DFT (r2SCAN) gives Ca2P2O7 (space group C2/m, No. 12) a highest polar longitudinal frequency of 1217 cm-1. r2SCAN and r2SCAN+rVV10 predicts that GeAsSe (space group C2/m, No. 12) has a highest polar longitudinal frequency of 303 cm-1. DFT (r2SCAN) predicts that soddyite (U2SiO8·2H2O) has a highest polar longitudinal frequency of 3680 cm-1. r2SCAN and HSE06 gives AgGeF6 (space group P-1, No. 2) a highest polar longitudinal frequency of 716 cm-1. DFT (r2SCAN) gives AuPO4 (space group C2/c, No. 15) a highest polar longitudinal frequency of 1115 cm-1. r2SCAN and r2SCAN+rVV10 gives Ga2CuAgTe2Se2 (space group C2, No. 5) a highest polar longitudinal frequency of 243 cm-1. r2SCAN and r2SCAN+rVV10 gives PrTlTe2 (space group R-3m, No. 166) a highest polar longitudinal frequency of 160 cm-1. DFT (r2SCAN) predicts that GeTa2O6 (space group Cc) has a highest polar longitudinal frequency of 944 cm-1.